Simulation summary

Crystal & Method & Remark & Result \\
\hline
a-Al0.78Si0.22O1.61 & r²SCAN with HSE06's shift & a learned potential made the glass & computed band gap energy by the Tauc method 5.91 eV; refractive index at a wavelength of 633 nm 1.642 \\
a-Hf0.54Ta0.25Y0.14Si0.07O2.055 & r²SCAN with HSE06's shift & a learned potential made the glass & computed band gap energy by the Tauc method 4.95 eV; refractive index at a wavelength of 633 nm 2.051 \\
a-In0.19Sb0.33Te0.48 & DFT-r2SCAN & a learned potential made the glass & static dielectric constant 45.1 \\
a-Hf0.43Al0.33Ti0.24O1.835 & DFT-r2SCAN & a learned potential made the glass & static dielectric constant 17.8 \\
amorphous Si64Al22B14 oxynitride with 5% N & r²SCAN with HSE06's shift & a learned potential made the glass & computed band gap energy by the Tauc method 6.98 eV; refractive index at a wavelength of 633 nm 1.508 \\
amorphous As12Ge5Se56.4S26.6 & DFT-HSE06 & a learned potential made the glass & computed band gap E_g excluding band-tail states 2.38 eV \\
a-In0.62Zn0.22Sn0.16O1.47 & r²SCAN+rVV10 & a learned potential made the glass & gravimetric density 6.685 g/cc; modulus of elasticity 113 GPa; average cation coordination 5.44; average bond length 2.120 Å; ΔE_f -1.75 eV/atom \\
amorphous HfYO$_x$ (Hf:Y = 64:36) & DFT-r2SCAN & a learned potential made the glass & static dielectric constant 20.2 \\
amorphous Ta51Nb49 oxide & r²SCAN with HSE06's shift & a learned potential made the glass & computed band gap energy by the Tauc method 4.30 eV; refractive index at a wavelength of 633 nm 2.141 \\
amorphous Sc40Al34Hf26 oxide & r²SCAN with HSE06's shift & a learned potential made the glass & computed band gap energy by the Tauc method 5.66 eV; refractive index at a wavelength of 633 nm 1.957 \\
a-La0.44Hf0.28Sr0.28O1.5 & DFT-r2SCAN & a learned potential made the glass & static dielectric constant 21.4 \\
amorphous Si20In13Te67 & r²SCAN with HSE06's shift & a learned potential made the glass & refractive index at a wavelength of 1550 nm 3.195 \\
a-Ta0.8Hf0.13Sc0.07O2.365 & DFT-r2SCAN & a learned potential made the glass & static dielectric constant 18.0 \\
a-Al0.29Ti0.27Zr0.25Hf0.19O1.855 & r²SCAN+rVV10 & a learned potential made the glass & gravimetric density 5.391 g/cc; modulus of elasticity 136 GPa; average cation coordination 5.75; average bond length 2.005 Å; ΔE_f -3.46 eV/atom \\
amorphous Hf55Al23Si22 oxynitride with 28% N & r²SCAN with HSE06's shift & a learned potential made the glass & computed band gap energy by the Tauc method 4.40 eV; refractive index at a wavelength of 633 nm 2.051 \\
a-Sb0.26Se0.37S0.37 & r²SCAN+rVV10 & a learned potential made the glass & gravimetric density 4.225 g/cc; modulus of elasticity 17.4 GPa; average bond length 2.475 Å; ΔE_f -0.0662 eV/atom \\
a-Si0.66Ca0.34O1.66 & DFT-r2SCAN & a learned potential made the glass & static dielectric constant 7.03 \\
a-Sb–Te (40 at.% Sb and 60 at.% Te) & r²SCAN+rVV10 & a learned potential made the glass & gravimetric density 5.857 g/cc; modulus of elasticity 19.2 GPa; ΔE_f 0.00550 eV/atom \\
a-Si0.57N0.2O0.07H0.16 (2.526 g/cm3) & r²SCAN+rVV10 & a learned potential made the glass & modulus of elasticity 126 GPa; average bond length 2.017 Å; ΔE_f -0.508 eV/atom; pressure (p) 3.8 GPa \\
a-Ge0.2As0.09Sb0.4Te0.31 & r²SCAN with HSE06's shift & a learned potential made the glass; this method failed a lab check: Tauc gap, between like materials & computed band gap energy by the Tauc method 0.274 eV \\
amorphous Hf63Ti20La17 oxide & DFT-r2SCAN & a learned potential made the glass & static dielectric constant 20.1 \\
amorphous In49Si25Sn19Ga7 oxide & DFT-r2SCAN & a learned potential made the glass & static dielectric constant 12.1 \\
a-Ga0.3Ge0.27Te0.35Se0.08 & r²SCAN+rVV10 & a learned potential made the glass & gravimetric density 5.290 g/cc; modulus of elasticity 42.0 GPa; mean coordination number 3.46; average bond length 2.599 Å; ΔE_f -0.155 eV/atom \\
a-Ta0.56Y0.27Zr0.17O2.145 & r²SCAN+rVV10 & a learned potential made the glass & gravimetric density 6.968 g/cc; modulus of elasticity 104 GPa; average cation coordination 6.19; average bond length 2.106 Å; ΔE_f -3.36 eV/atom \\